* Si₄₀C₄₄H₆₀ model of a-SiC:H at 42 at% H, reaction Si-Si + HF → Si-F + H-Si of one molecule with one Si-Si bond, single representative site, bond length 2.21 Å, nearest neighbors 1 H, 2 C and 1 Si for the attacked Si and 3 C and 1 Si for the leaving Si, whose other bonds lie at 88°, 100° and 115° to the breaking bond: r²SCAN on r²SCAN+rVV10 geometries (remark: the same calculation in r2SCAN+rVV10 missed its lab check on reaction energies; the glass is a bond-switching model; other bonds change too; the attacked bond doesn't fully break) ΔE_rxn (vs. free molecule + empty glass, negative = favourable) 0.00 eV